DFT results

PBEsol predicts that Ba₂ZrPbO₆ [P4/mmm] (biaxially strained by +0.5% in the (110) plane) has an electron effective mass m* of 0.29 m₀.

PBEsol predicts that alpha-GaAsO₄ has an electron effective mass m* of 0.42 m₀.

PBE gives alpha-PbF2 [Pnma] (-1% biaxial strain in the (010) plane) an electron effective mass m* of 0.83 m₀.

PBE predicts that brizziite (NaSbO₃) has an electron effective mass m* of 0.39 m₀.

PBEsol gives Cd₇ZnSe₈ [P3m1] (shear strain of +3.6% between the [112̄0] and [0001] directions) an electron effective mass m* of 0.06 m₀.

LDA predicts that AlB₅N₆ [Amm2] (under 3 GPa pressure) has an electron effective mass m* of 0.50 m₀.

LAK predicts that Pb₂ZnO₃ [C2/m] (fixed Sn₂ZnO₃ cell) has an electron effective mass m* of 0.38 m₀.

WC predicts that rutile-type VF₂ has an electron effective mass m* of 0.59 m₀.

WC gives HgSO₄ [F4̄3m] an electron effective mass m* of 0.44 m₀.

PBE+D3(BJ) gives B₄N₃P [Pmm2] an electron effective mass m* of 0.59 m₀.

r2SCAN predicts that LaYH₂O₄ [Pm] has an electron effective mass m* of 0.61 m₀.

r2SCAN predicts that an isolated sheet of PbS has an electron effective mass m* of 0.17 m₀.